Relaxed structures from a DFT study of these cases:
- C on O's site with added H near the interface of amorphous SiO2 on amorphous InGaZnO4 (model 2)
- C on O's site near the interface of amorphous SiO2 on amorphous InGaZnO4 (model 2)

They can include metastable forms and reference structures, such as a clean host or a free molecule. Learned potentials proposed many of the starting structures, and made any amorphous part.

A periodic cell (CGa20In20O149Si35Zn20, net moment 2 μB), relaxed in r2SCAN:
245
Lattice="11 0 0 0 11 0 0 0 26.7144" pbc="T T T"
In 10.873 8.962 0.04
O 6.871 1.397 0.057
In 8.327 5.72 0.13
O 3.373 9.005 0.1
Zn 8.896 1.089 0.195
O 7.126 3.892 0.546
Zn 10.585 3.452 0.603
Zn 5.756 0.099 0.838
O 6.654 6.848 0.761
O 6.622 9.39 0.969
Ga 2.348 10.506 1.007
O 9.634 10.502 1.044
Zn 2.584 7.515 1.206
O 9.628 7.724 1.264
O 3.999 0.152 1.547
O 9.392 2.315 1.737
Zn 2.17 2.553 1.686
O 3.893 6.207 1.705
O 1.318 9.15 1.782
O 0.845 4.079 1.976
O 1.49 0.83 2.111
O 8.996 5.24 2.112
In 8.425 9.195 2.25
Zn 10.647 6.505 2.349
Zn 10.494 0.725 2.435
In 7.779 3.327 2.588
In 5.654 6.677 2.61
O 1.438 6.847 2.922
O 6.154 0.244 2.971
O 3.213 3.285 3.082
In 2.777 5.278 3.241
Ga 4.352 10.473 3.232
C 6.321 1.583 3.394
O 7.384 7.69 3.477
O 6.695 5.029 3.648
Ga 1.622 8.604 3.604
O 3.563 8.843 3.602
O 8.778 10.704 3.703
In 0.015 3.611 3.823
Zn 4.682 2.488 3.944
Ga 8.457 5.874 3.855
O 0.051 1.607 4.193
Zn 1.836 0.901 4.327
O 9.06 3.984 4.429
O 4.428 6.288 4.424
O 10.016 6.679 4.41
O 3.777 0.621 4.521
O 0.916 10.011 4.621
Ga 7.639 0.899 4.686
O 1.469 4.688 5.113
Zn 7.104 8.517 5.248
Zn 10.139 10.913 5.19
Ga 5.709 5.131 5.359
Ga 3.778 7.795 5.415
O 1.848 7.795 5.487
O 4.51 3.675 5.552
O 5.213 9.043 5.793
O 8.922 1.347 5.9
Ga 2.72 3.653 6.129
In 0.25 6.347 6.136
O 8.465 9.521 6.133
O 2.258 1.865 6.219
O 6.669 6.709 6.154
O 6.384 0.911 6.269
O 7.026 4.21 6.439
In 4.47 0.026 6.454
In 9.123 3.326 6.531
Ga 1.192 9.463 6.468
O 4.015 6.774 7.018
O 0.093 10.925 6.983
O 9.555 5.356 7.127
O 2.857 9.807 7.172
Ga 0.895 1.494 7.447
Zn 6.236 2.668 7.351
Ga 7.743 5.788 7.367
Zn 8.037 0.434 7.475
Zn 5.606 7.797 7.489
O 10.961 8.298 7.456
O 10.936 3.055 7.58
Ga 9.149 8.815 7.653
O 2.862 4.147 7.89
O 8.083 2.327 8.22
O 1.135 6.112 8.227
Ga 3.039 5.994 8.347
O 8.222 7.409 8.395
O 4.477 0.667 8.509
Zn 3.393 2.521 8.835
O 8.472 10.112 8.842
Zn 0.233 4.484 8.861
O 5.436 3.073 9.043
O 5.494 8.856 8.998
O 1.742 1.413 9.091
O 7.245 5.231 9.109
In 3.578 9.769 9.148
Ga 0.732 7.825 9.254
O 2.648 7.792 9.56
O 4.237 5.795 9.79
Ga 8.775 6.177 9.841
Ga 8.664 2.736 9.898
Ga 5.695 4.659 9.949
O 0.576 9.594 10.046
Zn 9.899 10.575 10.109
O 10.017 1.516 10.197
O 9.538 4.411 10.232
O 10.374 7.107 10.253
In 7.067 8.935 10.329
In 5.283 1.341 10.44
Ga 0.763 1.985 10.515
O 3.687 2.642 10.838
O 1.077 3.835 10.793
O 3.554 10.641 11.043
Ga 3.747 7.114 11.117
O 7.397 2.172 11.15
O 7.934 7.117 11.208
O 6.14 10.638 11.325
Ga 2.779 3.948 11.645
O 8.766 9.745 11.569
O 5.911 4.752 11.785
O 5.37 7.891 11.825
In 1.636 10.136 11.753
Zn 10.606 4.678 11.965
O 0.962 1.12 12.108
O 3.022 5.718 12.216
In 9.702 7.953 12.279
O 2.783 8.302 12.295
In 7.67 0.418 12.464
Zn 6.936 3.4 12.702
In 4.468 9.672 12.738
In 6.725 6.425 12.789
O 10.839 6.315 12.873
Zn 1.518 7.087 13.174
O 0.356 9.077 13.309
O 2.604 3.456 13.415
O 6.203 1.843 13.512
O 10.359 3.473 13.632
O 8.095 4.745 13.563
O 2.476 10.526 13.81
O 9.014 0.743 13.889
In 0.983 2.116 13.896
O 8.199 7.591 13.857
O 5.638 10.476 14.213
In 3.497 5.104 14.255
O 5.296 6.27 14.411
Si 1.176 9.881 14.495
Si 9.19 4.101 14.602
Si 5.637 0.993 14.779
O 0.2 0.089 15.018
O 2.208 6.53 15.084
Si 9.56 10.997 15.178
O 4.177 1.535 15.25
Si 8.193 8.123 15.382
O 9.014 9.502 15.367
O 8.318 3.032 15.459
O 1.667 2.507 15.735
Si 5.324 7.267 15.725
O 4.052 8.266 15.665
O 9.864 5.022 15.775
O 6.625 8.181 15.816
O 1.466 8.942 15.77
O 6.619 1.15 16.075
Si 3.191 2.43 16.144
O 3.92 3.995 16.146
Si 2.543 7.787 16.072
O 9.213 0.796 16.533
Si 8.002 1.862 16.523
O 8.865 7.238 16.536
O 5.132 6.231 16.96
Si 9.4 5.836 17.101
Si 4.663 4.762 17.43
O 3.173 1.969 17.68
O 2.539 7.519 17.651
O 5.912 3.902 17.905
O 8.242 5.067 17.936
O 7.973 2.429 18.033
O 10.566 6.171 18.17
O 0.733 0.783 18.375
Si 7.399 3.838 18.552
O 3.599 4.862 18.615
Si 1.996 1.781 18.767
O 1.357 3.193 19.229
Si 2.552 7.927 19.216
O 9.838 9.766 19.216
Si 10.818 0.054 19.518
O 2.966 9.464 19.477
Si 10.836 6.556 19.726
O 1.103 7.548 19.799
O 2.849 1.095 19.966
O 3.615 7.043 20.035
Si 3.76 5.448 20.127
O 7.366 3.868 20.165
O 9.867 1.137 20.285
O 9.652 7.428 20.429
O 0.099 5.154 20.516
Si 2.507 10.621 20.527
Si 1.224 3.986 20.636
Si 9.244 8.993 20.564
O 0.909 10.521 20.605
O 5.228 5.216 20.675
O 7.646 9.043 20.908
O 2.628 4.717 21.008
Si 6.428 4.421 21.372
Si 9.313 0.602 21.723
O 7.69 0.539 21.808
O 0.936 2.854 21.752
O 9.754 9.996 21.792
O 3.115 10.51 21.991
O 5.762 3.208 22.208
O 5.575 9.87 22.238
Si 7.168 10.014 22.152
O 7.208 5.45 22.309
O 9.933 1.544 22.872
Si 4.351 10.586 23.004
Si 0.368 2.259 23.132
O 4.849 1.063 23.415
O 9.495 4.976 23.407
O 8.682 7.402 23.377
Si 5.22 2.616 23.592
Si 8.145 5.875 23.552
O 7.751 9.753 23.652
O 1.262 1.19 23.975
O 3.84 3.315 24.146
O 0.371 3.462 24.193
O 0.82 5.984 24.265
O 3.854 9.857 24.345
Si 8.743 8.681 24.371
Si 10.665 4.866 24.489
O 6.367 2.877 24.72
O 3.098 7.308 24.76
O 10.19 9.17 24.825
O 7.467 5.657 24.972
Si 3.893 8.601 25.348
Si 1.947 6.334 25.37
O 5.46 8.219 25.481
Si 1.062 1.237 25.598
Si 3.346 3.473 25.679
O 8.032 8.263 25.793
O 2.652 4.919 25.88
O 10.133 4.861 26.039
O 10.64 1.79 26.143
O 2.243 2.324 26.205
O 1.359 10.76 26.178
Si 6.261 2.879 26.343
O 4.644 3.126 26.635
O 1.204 7.101 26.584
Si 6.625 8.191 26.566

A periodic cell (CGa20In20O149Si35Zn20, charge -2), relaxed in r2SCAN:
245
Lattice="11 0 0 0 11 0 0 0 26.7144" pbc="T T T"
In 0.034 8.959 0.013
In 8.322 5.831 0.127
O 3.387 8.998 0.09
Zn 8.896 0.953 0.157
O 7.216 3.921 0.34
Zn 10.47 3.38 0.547
O 6.81 7.15 0.866
O 6.959 9.729 0.879
O 9.795 10.42 0.971
O 9.818 7.564 1.113
Ga 2.51 10.517 1.078
Zn 2.76 7.559 1.31
Zn 6.106 0.478 1.453
O 9.402 2.221 1.653
Zn 2.117 2.678 1.703
Zn 0.047 6.156 1.712
O 4.188 10.904 1.738
O 4.133 6.344 1.824
O 1.392 9.159 1.79
O 0.751 4.163 1.898
O 9.016 5.118 2.001
O 1.553 0.882 2.061
In 8.615 9.079 2.211
Zn 10.535 0.753 2.379
In 7.723 3.334 2.441
In 5.831 7.054 2.78
O 1.519 6.775 2.876
C 6.42 1.692 3.013
O 3.269 3.327 3.043
In 3.018 5.346 3.321
O 6.004 9.132 3.423
Ga 4.468 10.123 3.393
O 8.981 10.709 3.549
O 6.745 5.227 3.639
O 7.994 7.582 3.589
Ga 1.475 8.519 3.616
Ga 8.639 5.814 3.733
Zn 4.79 2.371 3.824
O 3.309 8.742 3.825
In 0.034 3.845 3.879
Zn 1.913 0.841 4.114
Ga 7.631 0.891 4.199
O 0.219 1.774 4.21
O 3.798 0.517 4.443
O 8.991 3.847 4.351
O 10.37 6.049 4.376
O 4.457 6.362 4.56
O 0.805 9.989 4.6
Zn 10.186 0.184 5.108
Zn 6.934 8.629 5.111
O 1.652 4.658 5.165
Ga 5.787 5.163 5.283
O 4.606 3.661 5.476
Ga 3.647 7.825 5.522
O 1.675 7.774 5.596
O 8.654 1.298 5.68
O 4.988 9.101 6.038
Ga 2.868 3.598 6.118
In 0.327 6.238 6.189
O 6.633 6.787 6.202
O 8.237 9.547 6.177
O 6.089 1.01 6.435
O 2.458 1.792 6.385
In 8.995 3.248 6.397
In 4.218 0.142 6.495
O 7.018 4.267 6.468
Ga 1.038 9.473 6.46
O 10.985 0 6.938
O 3.873 6.838 7.138
Zn 7.749 0.334 7.227
O 9.52 5.324 7.209
Zn 6.133 2.721 7.311
O 2.628 9.888 7.281
Ga 0.901 1.508 7.403
O 10.892 3.047 7.378
Ga 7.698 5.82 7.378
Zn 5.54 7.831 7.495
O 10.839 8.333 7.526
Ga 9.029 8.845 7.628
O 2.907 4.113 7.89
O 8.065 2.295 8.137
O 1.06 6.068 8.273
Ga 2.965 5.924 8.391
O 8.183 7.428 8.452
O 4.326 0.626 8.653
Zn 10.897 4.51 8.655
O 8.35 10.153 8.824
Zn 3.309 2.475 8.866
O 1.593 1.469 9.12
O 5.415 3.06 9.076
O 7.159 5.264 9.14
O 5.386 8.715 9.138
In 3.514 9.705 9.162
Ga 0.638 7.821 9.266
O 2.534 7.78 9.643
Ga 8.565 2.72 9.815
O 4.117 5.741 9.875
Ga 8.695 6.186 9.861
Ga 5.619 4.65 9.967
Zn 9.833 10.607 10.004
O 0.465 9.579 10.091
O 9.471 4.396 10.194
O 9.905 1.53 10.275
O 10.327 7.057 10.308
In 7.058 8.975 10.281
In 5.234 1.321 10.44
Ga 0.649 2.019 10.559
O 3.646 2.627 10.87
O 1.02 3.82 10.919
O 7.331 2.187 11.126
O 3.491 10.578 11.088
Ga 3.66 7.112 11.156
O 7.872 7.148 11.229
O 6.104 10.631 11.357
O 8.741 9.76 11.544
Ga 2.736 3.927 11.675
O 5.852 4.753 11.817
In 1.568 10.126 11.761
Zn 10.567 4.717 11.931
O 5.265 7.85 11.928
O 0.898 1.108 12.13
O 2.936 5.706 12.266
In 9.655 7.973 12.269
In 7.691 0.448 12.397
O 2.689 8.287 12.357
Zn 6.895 3.398 12.693
In 6.674 6.435 12.792
In 4.414 9.658 12.764
O 10.742 6.315 12.928
Zn 1.441 7.049 13.184
O 0.279 9.097 13.334
O 6.208 1.818 13.511
O 2.639 3.422 13.461
O 10.342 3.467 13.64
O 8.07 4.74 13.555
O 2.424 10.539 13.835
O 8.97 0.732 13.896
In 0.979 2.121 13.899
O 8.151 7.602 13.871
In 3.49 5.11 14.253
O 5.554 10.463 14.261
O 5.299 6.235 14.463
Si 1.128 9.881 14.506
Si 9.171 4.103 14.589
Si 5.617 0.987 14.776
O 0.165 0.086 15.054
O 2.171 6.503 15.094
O 4.174 1.579 15.246
Si 9.526 10.998 15.183
Si 8.163 8.127 15.393
O 8.973 9.509 15.396
O 8.292 3.045 15.462
O 4.024 8.248 15.648
Si 5.305 7.263 15.747
O 1.645 2.498 15.757
O 9.849 5.024 15.768
O 1.433 8.924 15.771
O 6.602 8.181 15.857
O 6.596 1.149 16.079
Si 3.178 2.455 16.139
Si 2.514 7.77 16.053
O 3.884 4.03 16.165
O 9.189 0.806 16.536
Si 7.978 1.868 16.515
O 8.859 7.244 16.539
O 5.111 6.257 17.006
Si 9.397 5.839 17.092
Si 4.651 4.775 17.443
O 2.529 7.488 17.631
O 3.2 2 17.679
O 5.911 3.907 17.872
O 8.238 5.075 17.927
O 7.96 2.432 18.028
O 10.57 6.161 18.161
O 0.778 0.814 18.378
Si 7.392 3.845 18.534
O 3.628 4.862 18.663
Si 2.041 1.804 18.78
Si 2.559 7.937 19.181
O 9.892 9.787 19.2
O 1.416 3.214 19.264
O 2.975 9.482 19.385
Si 10.869 0.074 19.517
Si 10.857 6.561 19.713
O 1.114 7.568 19.776
O 2.909 1.1 19.959
O 3.624 7.081 20.023
O 7.357 3.879 20.139
Si 3.801 5.491 20.156
O 9.927 1.162 20.282
O 9.677 7.443 20.404
O 0.147 5.173 20.514
Si 2.567 10.614 20.488
Si 9.294 9.015 20.552
O 0.969 10.534 20.591
Si 1.276 4.01 20.671
O 5.285 5.325 20.693
O 7.703 9.08 20.9
O 2.674 4.759 21.044
Si 6.448 4.442 21.366
Si 9.375 0.625 21.724
O 7.751 0.565 21.786
O 0.991 2.877 21.779
O 9.828 10.019 21.763
O 3.22 10.423 21.914
O 5.694 3.225 22.108
Si 7.256 10.037 22.175
O 7.307 5.392 22.307
O 5.674 9.833 22.295
O 10.002 1.553 22.872
Si 4.404 10.546 22.992
Si 0.433 2.27 23.169
O 4.862 1.051 23.323
O 8.699 7.459 23.294
O 9.628 5.09 23.413
Si 5.221 2.607 23.517
Si 8.229 5.918 23.536
O 7.92 9.828 23.642
O 1.345 1.197 23.978
O 3.843 3.273 24.104
O 0.411 3.481 24.209
O 0.99 5.967 24.325
Si 8.869 8.696 24.342
O 3.854 9.817 24.302
Si 10.767 4.914 24.525
O 6.415 2.908 24.562
O 3.275 7.262 24.835
O 10.361 9.075 24.759
O 7.534 5.73 24.94
Si 2.127 6.281 25.441
Si 3.998 8.626 25.384
O 5.589 8.414 25.541
Si 1.145 1.211 25.617
Si 3.446 3.405 25.674
O 8.145 8.31 25.747
O 2.824 4.872 25.93
O 10.694 1.726 26.085
O 10.2 4.913 26.052
O 2.299 2.323 26.213
Si 6.39 2.835 26.2
O 1.508 10.757 26.205
O 4.767 3.02 26.546
O 6.982 1.357 26.552
Si 6.784 8.463 26.607
O 1.368 6.981 26.688

A periodic cell (CGa20In20O149Si35Zn20, charge +3, net moment 1 μB), relaxed in r2SCAN:
245
Lattice="11 0 0 0 11 0 0 0 26.7144" pbc="T T T"
Zn 9.272 1.802 0.037
In 0.057 9.327 0.096
O 3.81 9.313 0.099
O 6.455 1.22 0.425
Zn 5.497 10.618 0.534
O 6.709 6.587 0.621
Zn 10.947 3.999 0.696
O 9.766 0.094 0.879
O 6.751 9.193 0.978
Zn 2.691 7.831 1.182
Ga 2.69 10.759 1.185
Zn 2.562 2.814 1.6
O 3.795 6.405 1.704
O 9.891 8.487 1.68
O 9.186 5.45 1.809
O 1.541 9.448 1.774
O 9.831 2.757 1.912
O 4.32 0.043 1.976
In 8.436 9.861 2.029
Zn 10.966 1.135 2.095
O 1.285 4.235 2.138
O 1.895 1.157 2.236
Zn 10.558 6.814 2.219
In 5.645 6.354 2.428
O 3.949 3.702 2.676
O 6.091 4.212 2.777
O 1.341 7.105 2.847
In 8.028 2.282 2.913
C 5.146 3.413 3.077
In 2.647 5.536 3.257
O 8.649 0.211 3.599
Ga 8.549 5.586 3.593
Ga 1.536 8.785 3.596
Ga 4.595 10.206 3.574
In 10.915 3.864 3.742
O 7.233 6.835 3.663
O 3.424 8.791 3.78
O 6.371 9.905 3.932
O 0.203 1.861 4.152
O 10.254 6.021 4.217
Zn 1.946 0.997 4.335
O 8.768 3.813 4.284
O 4.366 6.238 4.425
O 3.832 0.566 4.599
Zn 5.103 2.154 4.611
O 0.802 10.144 4.647
Zn 10.198 0.427 4.978
Zn 6.753 8.231 5.035
O 1.525 4.702 5.078
Ga 7.413 0.007 5.176
Ga 3.571 7.745 5.442
O 1.661 7.823 5.556
O 4.286 3.649 5.729
O 8.661 1.28 5.91
Ga 5.177 5.282 5.901
O 6.011 1.086 6.031
O 8.09 9.392 5.967
In 0.165 6.325 6.148
O 4.835 8.982 6.089
O 2.232 1.792 6.284
Ga 2.521 3.628 6.254
O 6.395 6.761 6.338
In 8.934 3.352 6.43
O 6.773 4.254 6.439
Ga 0.924 9.51 6.482
In 4.178 0.003 6.609
O 9.354 5.382 6.885
O 10.817 0.063 6.96
O 3.893 6.448 6.956
O 2.481 9.932 7.346
Zn 6.242 2.574 7.41
O 10.844 3.078 7.412
Ga 7.6 5.792 7.366
O 10.701 8.324 7.366
Ga 0.833 1.508 7.479
Zn 5.392 7.815 7.626
Ga 8.865 8.821 7.556
Zn 8.951 0.698 7.802
O 2.567 4.093 8.049
O 8.083 2.42 8.216
O 0.94 6.096 8.168
Ga 2.869 5.97 8.437
O 8.085 7.388 8.389
O 4.376 0.591 8.601
O 8.466 10.128 8.782
Zn 3.33 2.487 8.912
Zn 0.272 4.352 8.867
O 5.357 3.022 9.043
O 1.649 1.406 9.107
O 7.2 5.159 9.11
Ga 0.577 7.815 9.21
O 5.248 8.733 9.196
In 3.355 9.738 9.254
O 2.499 7.673 9.472
O 4.202 5.777 9.774
Ga 8.692 6.147 9.847
O 9.934 1.432 10
Ga 8.588 2.752 9.956
Ga 5.643 4.604 9.968
O 0.542 9.582 10.005
O 9.51 4.385 10.217
O 10.245 7.131 10.233
Zn 9.793 10.43 10.213
In 5.228 1.293 10.501
Ga 0.647 1.895 10.548
In 6.869 8.819 10.48
O 1.005 3.746 10.787
O 3.646 2.592 10.874
O 3.44 10.606 11.124
O 7.34 2.102 11.155
Ga 3.735 7.026 11.16
O 7.834 7.029 11.228
O 6.037 10.588 11.358
O 8.631 9.652 11.591
Ga 2.694 3.862 11.685
O 5.871 4.678 11.784
In 1.524 10.065 11.799
O 5.315 7.836 11.928
Zn 10.538 4.597 11.985
O 0.801 1.038 12.133
O 2.997 5.623 12.229
O 2.7 8.216 12.222
In 9.615 7.873 12.318
In 7.524 0.312 12.577
Zn 6.911 3.339 12.729
O 10.795 6.255 12.816
In 4.338 9.604 12.842
In 6.682 6.318 12.852
Zn 1.483 6.975 13.161
O 0.289 9.001 13.305
O 2.505 3.366 13.434
O 6.123 1.815 13.522
O 8.089 4.689 13.524
O 10.331 3.424 13.633
O 9.016 0.715 13.823
O 2.427 10.402 13.826
O 8.151 7.503 13.868
In 0.9 2.036 13.956
O 5.657 10.448 14.185
In 3.443 4.976 14.305
O 5.251 6.133 14.427
Si 1.111 9.777 14.519
Si 9.168 4.072 14.607
Si 5.596 0.956 14.81
O 0.156 0.009 15.004
O 2.147 6.437 15.034
Si 9.507 10.959 15.139
O 4.121 1.439 15.264
O 8.895 9.489 15.278
O 8.288 2.996 15.435
Si 8.144 8.076 15.386
O 3.999 8.167 15.579
O 9.845 5.021 15.746
Si 5.273 7.164 15.723
O 1.631 2.402 15.778
O 6.575 8.078 15.808
O 1.401 8.825 15.773
Si 2.5 7.678 16.039
O 6.599 1.125 16.076
Si 3.152 2.327 16.196
O 3.865 3.901 16.179
O 9.192 0.759 16.489
Si 7.992 1.833 16.518
O 8.902 7.259 16.526
O 5.061 6.156 16.964
Si 9.401 5.837 17.09
Si 4.657 4.668 17.446
O 2.543 7.367 17.599
O 3.189 1.858 17.722
O 5.943 3.818 17.823
O 8.206 5.07 17.853
O 8.027 2.407 18.017
O 10.546 6.142 18.183
O 0.749 0.747 18.448
Si 7.421 3.819 18.494
O 3.677 4.737 18.694
Si 2.04 1.699 18.848
Si 2.607 7.829 19.153
O 1.458 3.14 19.282
O 3.002 9.382 19.331
O 9.817 9.782 19.327
Si 10.871 0.006 19.606
Si 10.873 6.51 19.738
O 1.18 7.448 19.779
O 2.884 0.97 20.032
O 3.719 7 19.963
O 7.41 3.882 20.094
Si 3.832 5.413 20.169
O 10.049 1.112 20.483
O 0.124 5.096 20.51
O 9.745 7.41 20.495
Si 2.566 10.449 20.48
O 0.975 10.338 20.596
Si 1.291 3.977 20.655
Si 9.339 8.969 20.692
O 5.265 5.177 20.799
O 2.659 4.757 21.051
O 7.761 9.039 21.088
Si 6.598 4.491 21.35
O 1.05 2.854 21.794
Si 9.538 0.556 21.924
O 9.903 9.93 21.947
O 3.193 10.156 21.924
O 7.92 0.55 22.058
O 7.486 5.612 22.077
O 6.157 3.304 22.349
O 5.733 10.027 22.282
Si 7.323 10.041 22.31
O 4.498 1.275 22.854
Si 4.389 10.668 22.854
O 10.219 1.462 23.088
Si 0.59 2.323 23.22
Si 5.266 2.556 23.436
O 9.692 5.021 23.356
Si 8.332 5.923 23.407
O 8.961 7.426 23.442
O 7.813 9.674 23.832
O 1.603 1.396 24.114
O 4.111 3.534 24.087
O 0.574 3.59 24.219
O 1.028 6.144 24.241
Si 10.878 5.015 24.422
O 4.147 10.128 24.369
Si 8.919 8.673 24.469
O 6.234 2.089 24.658
O 7.477 5.582 24.72
O 3.232 7.619 24.742
O 10.305 9.325 24.936
Si 2.13 6.586 25.335
Si 4.169 8.812 25.29
O 5.689 8.251 25.439
Si 3.767 3.828 25.626
Si 1.521 1.565 25.719
O 2.944 5.207 25.831
O 8.295 8.059 25.889
O 10.316 5.088 25.971
Si 6.396 2.523 26.203
O 2.773 2.6 26.28
O 1.733 0.086 26.351
O 0.211 2.218 26.427
O 7.875 3.191 26.515
O 5.149 3.601 26.503
Si 6.829 8.005 26.543
In 8.265 5.311 26.568
O 1.369 7.365 26.551

A periodic cell (CGa20In20O149Si35Zn20, charge +3, net moment 1 μB), relaxed in r2SCAN:
245
Lattice="11 0 0 0 11 0 0 0 26.7144" pbc="T T T"
O 3.491 9.082 0.148
Zn 8.887 1.143 0.247
O 7.098 3.928 0.298
Zn 5.773 0.118 0.65
O 6.827 6.992 0.791
O 6.827 9.557 0.761
O 9.678 10.482 0.773
Zn 10.305 3.634 0.858
Ga 2.628 10.559 1.113
Zn 2.75 7.535 1.19
O 9.881 7.866 1.395
Zn 2.143 2.74 1.687
O 4.116 6.291 1.714
O 4.334 0.036 1.822
O 8.826 2.309 1.93
O 9.194 5.187 1.851
O 1.382 9.357 1.893
O 0.803 4.175 2.039
Zn 10.892 6.405 2.104
In 8.52 9.258 2.129
Zn 0.054 10.969 2.115
O 1.735 0.933 2.24
In 6.799 3.162 2.301
In 5.808 6.953 2.64
O 1.642 6.928 2.86
O 3.207 3.36 3.176
In 3.021 5.395 3.265
O 7.13 8.346 3.409
O 9.499 10.785 3.383
Ga 9.279 1.712 3.606
O 6.888 5.304 3.628
Ga 8.738 5.32 3.639
Ga 1.744 8.655 3.64
Ga 4.665 10.441 3.558
O 3.667 8.883 3.725
Zn 4.8 2.527 3.935
In 0.324 3.915 4.04
O 6.464 10.932 4.169
Zn 1.836 0.969 4.295
O 0.035 1.862 4.328
O 10.343 6.049 4.257
O 9.197 3.629 4.382
O 4.544 6.38 4.449
O 3.852 0.774 4.52
O 0.997 10.08 4.653
C 6.721 1.006 4.963
O 8.007 1.405 5.026
O 1.77 4.834 5.245
Zn 6.934 8.882 5.242
Zn 9.974 10.602 5.231
Ga 5.859 5.293 5.311
O 1.844 7.845 5.511
Ga 3.791 7.836 5.487
O 4.717 3.714 5.623
O 5.071 9.191 5.978
O 2.348 1.89 6.249
Ga 2.921 3.691 6.205
In 0.361 6.369 6.203
O 6.692 6.886 6.153
O 8.467 9.688 6.189
O 6.222 0.982 6.265
O 7.152 4.341 6.359
In 4.17 0.2 6.539
In 9.109 3.404 6.504
Ga 1.136 9.531 6.499
O 10.951 0.044 6.882
O 9.584 5.449 6.996
O 4.012 6.782 7.034
Zn 6.167 2.921 7.263
Ga 7.807 5.943 7.314
O 2.697 9.923 7.321
Ga 0.872 1.548 7.401
O 10.954 3.14 7.431
O 10.93 8.345 7.426
Zn 7.848 0.358 7.486
Zn 5.604 7.821 7.532
Ga 9.142 8.877 7.729
O 8.113 2.247 8.005
O 2.923 4.171 7.959
O 1.139 6.111 8.228
Ga 3.057 6.044 8.402
O 8.246 7.451 8.409
O 4.487 0.676 8.557
Zn 3.392 2.525 8.899
Zn 0.272 4.462 8.897
O 8.399 10.136 8.881
O 1.711 1.46 9.03
O 5.486 3.099 9.013
O 7.287 5.226 9.006
O 5.485 8.829 9.057
In 3.606 9.75 9.218
Ga 0.725 7.825 9.288
O 2.632 7.772 9.555
Ga 8.644 2.671 9.792
O 4.313 5.857 9.784
Ga 8.775 6.136 9.843
Ga 5.747 4.692 9.921
O 10.024 1.486 10.029
O 0.506 9.582 10.035
O 9.541 4.342 10.136
O 10.366 7.059 10.226
Zn 9.815 10.565 10.204
In 7.003 8.875 10.441
In 5.344 1.379 10.465
Ga 0.74 1.944 10.499
O 3.726 2.636 10.837
O 1.079 3.797 10.754
O 7.403 2.115 11.061
O 3.502 10.617 11.077
O 7.923 7.049 11.205
Ga 3.784 7.077 11.172
O 6.09 10.63 11.31
O 8.707 9.684 11.607
Ga 2.769 3.902 11.659
O 5.98 4.72 11.733
In 1.59 10.086 11.748
O 5.388 7.892 11.878
Zn 10.589 4.606 11.961
O 0.901 1.074 12.077
O 3.058 5.658 12.214
In 9.686 7.897 12.305
O 2.769 8.25 12.281
In 7.545 0.31 12.583
Zn 7.007 3.361 12.654
O 10.85 6.264 12.812
In 6.74 6.361 12.826
In 4.394 9.648 12.806
Zn 1.52 7.021 13.185
O 0.349 9.028 13.281
O 2.568 3.396 13.402
O 6.148 1.876 13.473
O 8.155 4.714 13.484
O 10.384 3.441 13.61
O 9.03 0.731 13.822
O 2.464 10.478 13.79
In 0.965 2.049 13.901
O 8.212 7.527 13.859
O 5.708 10.508 14.137
In 3.478 5.02 14.287
O 5.292 6.18 14.395
Si 1.162 9.828 14.483
Si 9.213 4.083 14.578
Si 5.623 1.017 14.768
O 0.189 0.045 14.972
O 2.195 6.478 15.051
Si 9.544 10.98 15.133
O 4.153 1.475 15.266
O 8.958 9.5 15.289
O 8.317 3.009 15.389
Si 8.196 8.091 15.382
O 4.05 8.211 15.579
O 1.647 2.424 15.735
O 9.854 5.018 15.748
Si 5.315 7.197 15.703
O 1.458 8.885 15.741
O 6.623 8.103 15.791
O 6.629 1.153 16.031
Si 2.547 7.737 16.04
O 3.869 3.936 16.147
Si 3.16 2.363 16.179
O 9.22 0.786 16.48
Si 8.017 1.858 16.482
O 8.932 7.26 16.53
O 5.087 6.177 16.935
Si 9.375 5.816 17.089
Si 4.62 4.713 17.431
O 2.563 7.471 17.609
O 3.149 1.937 17.72
O 8.134 5.079 17.82
O 5.862 3.826 17.868
O 7.998 2.434 17.978
O 10.504 6.052 18.213
O 0.727 0.769 18.416
Si 7.366 3.822 18.48
O 3.559 4.841 18.612
Si 1.994 1.746 18.838
Si 2.514 7.909 19.169
O 9.802 9.769 19.24
O 1.369 3.152 19.33
O 2.933 9.447 19.407
Si 10.806 0.034 19.549
Si 10.818 6.523 19.739
O 1.043 7.564 19.703
O 2.847 1.038 20.028
O 3.536 7.036 20.04
O 7.359 3.838 20.088
Si 3.76 5.453 20.111
O 9.889 1.13 20.343
O 9.637 7.406 20.439
O 5.283 5.324 20.546
Si 2.488 10.543 20.522
O 0.169 5.169 20.584
Si 9.232 8.973 20.58
O 0.891 10.462 20.622
Si 1.271 3.978 20.718
O 7.636 9.039 20.938
O 2.706 4.675 21.053
Si 6.418 4.449 21.253
Si 9.332 0.587 21.771
O 9.745 9.969 21.827
O 7.708 0.54 21.878
O 0.983 2.879 21.883
O 3.088 10.315 21.987
O 5.618 3.294 22.06
O 7.28 5.407 22.19
Si 7.188 10.01 22.185
O 5.598 9.876 22.311
O 9.958 1.518 22.936
Si 4.318 10.584 22.965
O 4.665 1.131 23.219
Si 0.37 2.259 23.227
O 8.741 7.374 23.273
Si 5.086 2.657 23.415
O 9.537 4.964 23.418
Si 8.172 5.857 23.439
O 7.786 9.712 23.688
O 3.755 3.362 24.094
O 1.198 1.204 24.175
O 0.36 3.454 24.316
O 0.861 6.006 24.307
Si 8.849 8.636 24.27
O 3.921 9.97 24.416
O 6.3 2.84 24.501
Si 10.69 4.89 24.516
O 10.322 9.095 24.691
O 7.394 5.663 24.82
O 3.132 7.409 24.798
Si 2.006 6.388 25.371
Si 3.981 8.675 25.355
O 5.54 8.253 25.479
Si 3.35 3.54 25.642
O 8.202 8.152 25.732
Si 1.054 1.366 25.787
O 2.744 5.013 25.912
Si 6.25 2.894 26.098
O 10.14 4.95 26.056
O 2.254 2.459 26.314
O 1.439 10.907 26.411
O 10.68 1.934 26.488
O 4.673 3.129 26.532
Si 6.778 8.26 26.481
O 6.863 1.445 26.641
O 1.298 7.153 26.635
In 10.957 8.928 26.609
In 8.261 5.702 26.664
